Ti2CGe [R-3m], Mo substituting for Ti, 1 in 14 by DFT-r2SCAN => average DOS within approximately ±0.4 eV of the Fermi level 0.527 states/eV per atom